HCOOH(ads) → HCO(ads) + OH(ads) on ethylbenzene-precovered Ru(10-15) (1.8 PhEt per nm²), 1.69 nm² cell, PhEt: ethylbenzene / harmonic transition-state theory on optB88-vdW//rev-vdW-DF2 (remark: the same calculation in rev-vdW-DF2 missed its lab check on clean surfaces' barriers) / common logarithm of the rate constant of the back reaction in s⁻¹ per site, at 300 °C and unit coverages 3.2
the reaction Al(iPr-amd)(C2H5)2* → Al(C2H5)2* + iPr-amd* on Al-terminated Ni2Al3(10-11), iPr-amd: N,N'-diisopropylacetamidinate / harmonic transition-state theory on RPBE//rev-vdW-DF2 (remark: no saddle was found on the path) / common logarithm of the rate constant of the back reaction in s⁻¹ per site, at 300 °C and unit coverages -2.1 / log10 of the probability of reaction per surface impingement from the gas at 300 °C -18.1
step *Ir(acac)3 → *Ir(CH3C(O)CHC(CH2)O)(acac)2 + *H on the (100) facet of iridium, acac: acetylacetonate / harmonic transition-state theory on RPBE//rev-vdW-DF2 / common logarithm of the rate constant of the back reaction in s⁻¹ per site, at 300 °C and unit coverages 5.8 / log10 of the probability of reaction per surface impingement from the gas at 300 °C -18.5
reaction SiH3CH3* → SiH2CH3* + H* on Si-terminated tetragonal MoSi2(112) precovered with 1.8 C6H6 per nm², 1.65 nm² surface supercell / harmonic transition-state theory on rev-vdW-DF2 (remark: this method missed its lab check on clean surfaces' barriers; an adsorbed state may be short-lived) / common logarithm of the rate constant of the back reaction in s⁻¹ per site, at 300 °C and unit coverages 2.9
elementary step Mo(PF3)6* → Mo(PF3)5* + PF3* on Mo(110) at an N precoverage of 4.6 nm⁻², 1.75 nm² surface supercell / harmonic transition-state theory on RPBE//rev-vdW-DF2 (remark: the layer rearranges into a higher form than its reference, and a lower one may exist; an adsorbed state may be short-lived; the search may have missed a lower arrangement of the layer; only an estimate, as no saddle converged) / common logarithm of the rate constant of the back reaction in s⁻¹ per site, at 300 °C and unit coverages -8.7
reaction Rh(MeCp)* → Rh(cyclo[C(CH2)CHCHCHCH])* + H* on Rh(111) / harmonic transition-state theory on r2SCAN+rVV10//rev-vdW-DF2 (remark: the same calculation in rev-vdW-DF2 missed its lab check on barriers; an adsorbate's ring lies on the surface, and has nearly left its metal; the slab's lower magnetic state isn't used) / common logarithm of the rate constant of the back reaction in s⁻¹ per site, at 300 °C and unit coverages 2.8
the reaction Pt(CH3)(CO)2* → Pt(CH3)(CO)* + CO* on Pt(111) / harmonic transition-state theory on RPBE//rev-vdW-DF2 / common logarithm of the rate constant of the back reaction in s⁻¹ per site, at 300 °C and unit coverages 8.9
Me-amd elimination, SiH3N(C(CH3)(NCH3))(CH3)* → Me-amd* + SiH3*, on Ni/Si-terminated NiSi(010) (b < a < c axis convention), Me-amd: N,N'-dimethylacetamidinate / harmonic transition-state theory on RPBE//rev-vdW-DF2 (remark: a pose with a barely broken bond is lower; it probably has a faster way to split) / common logarithm of the rate constant of the back reaction in s⁻¹ per site, at 300 °C and unit coverages -0.9
the reaction Al(iPr-amd)(C2H5)2* → Al(C2H5)2* + iPr-amd* on Al/Cu-terminated η2-CuAl(001) (axes b < c < a), iPr-amd: N,N'-diisopropylacetamidinate / harmonic transition-state theory on RPBE//rev-vdW-DF2 / common logarithm of the rate constant of the back reaction in s⁻¹ per site, at 300 °C and unit coverages 0.0 / log10 of the probability of reaction per surface impingement from the gas at 300 °C -21.1
the reaction Al(CH3CH(CH2)CH3)3* → Al(CH3CH(CH2)CH3)2* + CH3CH(CH2)CH3* on Al-terminated NiAl(100) / harmonic transition-state theory on RPBE//rev-vdW-DF2 / common logarithm of the rate constant of the back reaction in s⁻¹ per site, at 300 °C and unit coverages 0.8 / log10 of the probability of reaction per surface impingement from the gas at 300 °C -7.6
Al(N(CH3)2)2(EtCp)* → Al(N(CH3)2)2* + EtCp* on Al/Ru-terminated RuAl(110) / harmonic transition-state theory on rev-vdW-DF2 (remark: this method missed its lab check on barriers) / common logarithm of the rate constant of the back reaction in s⁻¹ per site, at 300 °C and unit coverages 6.2 / log10 of the probability of reaction per surface impingement from the gas at 300 °C 0.0
surface reaction SiH3CH3* → SiH2CH3* + H* on the (110) face of CsCl-type RuSi with mixed Ru–Si termination and 3.1 preadsorbed PF3 per nm², 0.97 nm² surface supercell / harmonic transition-state theory on optB88-vdW//rev-vdW-DF2 (remark: the same calculation in rev-vdW-DF2 missed its lab check on clean surfaces' barriers) / common logarithm of the rate constant of the back reaction in s⁻¹ per site, at 300 °C and unit coverages 9.2 / log10(reaction probability per collision from the gas) at 300 °C, site blocking by the layer ignored 0.0
the reaction Co(CH2CHCH2)(CO)3* → Co(CH2CHCH2)(CO)2* + CO* on Co(0001) / harmonic transition-state theory on optB88-vdW//rev-vdW-DF2 (remark: the same calculation in rev-vdW-DF2 missed its lab check on barriers; it probably has a faster way to split; the saddle is mainly another motion than the bond's breaking) / common logarithm of the rate constant of the back reaction in s⁻¹ per site, at 300 °C and unit coverages 6.3 / log10 of the probability of reaction per surface impingement from the gas at 300 °C 0.0
elementary step Ta(NH)Cl4(ad) → TaCl4(ad) + NH(ad) on ε-TaN(10-11) terminated by N atoms / harmonic transition-state theory on rev-vdW-DF2 (remark: this method missed its lab check on barriers; the saddle has no imaginary mode on a rigid slab; the barrier may be too low, as DFT didn't follow the whole path) / common logarithm of the rate constant of the back reaction in s⁻¹ per site, at 300 °C and unit coverages -0.5
H loss from SiH3N(C(CH3)(NCH(CH3)2))(CH(CH3)2)* on Cu(111) to give SiH2N(C(CH3)(NCH(CH3)2))(CH(CH3)2)* and H* / harmonic transition-state theory on optB88-vdW//rev-vdW-DF2 (remark: the same calculation in rev-vdW-DF2 missed its lab check on barriers) / common logarithm of the rate constant of the back reaction in s⁻¹ per site, at 300 °C and unit coverages 7.3 / log10 of the probability of reaction per surface impingement from the gas at 300 °C 0.0
Si3H8(a) → SiH3SiHSiH3(a) + H(a) on Si-terminated Mo3Si(110) predosed to a coverage of 7.4 Br atoms/nm², 1.35 nm² surface supercell / harmonic transition-state theory on r2SCAN+rVV10//rev-vdW-DF2 (remark: the same calculation in rev-vdW-DF2 missed its lab check on clean surfaces' barriers; the layer rearranges into a higher form than its reference, and a lower one may exist; the saddle has no imaginary mode on a rigid slab) / common logarithm of the rate constant of the back reaction in s⁻¹ per site, at 300 °C and unit coverages 8.3
reaction C2* → 2 C* on Al/Co-terminated CoAl(110) precovered with 14.3 Al per nm², 0.91 nm² surface supercell / harmonic transition-state theory on rev-vdW-DF2 (remark: this method missed its lab check on clean surfaces' barriers; the surface itself rearranges; the barrier may be too high, as the path starts above the reactants' lowest state) / common logarithm of the rate constant of the back reaction in s⁻¹ per site, at 300 °C and unit coverages -1.8
N2(ads) → 2 N(ads) on mixed-terminated (Si/Ti) Ti5Si3(0001) / harmonic transition-state theory on RPBE//rev-vdW-DF2 (remark: the program warned about an electronic state; an adsorbed atom has sunk below the surface) / common logarithm of the rate constant of the back reaction in s⁻¹ per site, at 300 °C and unit coverages -40.6
reaction Si2H6* → 2 SiH3* on Ni-terminated δ-Ni2Si(100) (axes b < a < c) precovered with 5.7 CO per nm², 1.05 nm² surface supercell / harmonic transition-state theory on r2SCAN+rVV10//rev-vdW-DF2 (remark: the same calculation in rev-vdW-DF2 missed its lab check on clean surfaces' barriers; the layer rearranges into a higher form than its reference, and a lower one may exist) / common logarithm of the rate constant of the back reaction in s⁻¹ per site, at 300 °C and unit coverages 1.4 / log10(reaction probability per collision from the gas) at 300 °C, site blocking by the layer ignored 0.0
reaction SiBrI3* → SiBrI2* + I* on Si-terminated ZrSi2(021) (axes c < a < b) / harmonic transition-state theory on rev-vdW-DF2 (remark: this method missed its lab check on barriers; no saddle, as the path falls straight to the products) / common logarithm of the rate constant of the back reaction in s⁻¹ per site, at 300 °C and unit coverages -2.8 / log10 of the probability of reaction per surface impingement from the gas at 300 °C 0.0